Calculated properties

orthorhombic Li₄TeSeO₈ (Amm2) (biaxially strained by -1.5% in the (001) plane) was studied in MACE-MPA-0+D3(BJ) (machine-learned potential), where its ΔE vs. the undeformed cell equals 1.563 meV atom⁻¹ and its mean in-plane normal stress in the tension-positive convention equals -1.521 GPa.
rhombohedral InGaZnO₄ (R3m) (biaxially strained by -2% in the (0001) plane) was studied in MACE-MPA-0 (machine-learned potential), where its ΔE vs. the undeformed cell equals 7.772 meV atom⁻¹ and its mean in-plane normal stress in the tension-positive convention equals -5.267 GPa.
Within DFT (PBEsol), trigonal Mg₃Sb₂ (P3̄m1) (biaxially strained by -1.5% in the (0001) plane) is found to have a ΔE vs. the undeformed cell of 3.838 meV atom⁻¹ and a mean in-plane normal stress in the tension-positive convention of -1.634 GPa.
Within MACE-MPA-0 (machine-learned potential), tetragonal AgInFe₂Te₄ (I4̄2m) (biaxially strained by -1.5% in the (001) plane) is found to have a ΔE vs. the undeformed cell of 1.865 meV atom⁻¹ and a mean in-plane normal stress in the tension-positive convention of -0.626 GPa.
Within PET-OMat-S (machine-learned potential), tetragonal Y₆AlC₂Pb (P4/mmm) (biaxially strained by -1% in the (001) plane) is found to have a ΔE vs. the undeformed cell of 2.927 meV atom⁻¹ and a mean in-plane normal stress in the tension-positive convention of -2.040 GPa.
A sheet of VHfS2Se2 (-1% uniaxial strain along a shortest lattice vector) was studied in MACE-MPA-0 (machine-learned potential), where its ΔE vs. the undeformed cell equals 0.730 meV atom⁻¹ and its in-plane uniaxial stress (+ tensile, − compressive) equals -0.654 N/m.
A free-standing 2D crystal of GeCrTe₃ (+1.2% equibiaxial in-plane strain) was studied in MACE-MPA-0 (machine-learned potential), where its ΔE vs. the undeformed cell equals 2.443 meV atom⁻¹ and its mean in-plane 2D stress (positive = tensile) equals 0.759 N/m.
In2PAs (P-4m2) (+1.5% biaxial strain in the (001) plane) was studied in DFT (PBEsol), where its ΔE vs. the undeformed cell equals 2.567 meV atom⁻¹ and its mean in-plane normal stress in the tension-positive convention equals 1.117 GPa.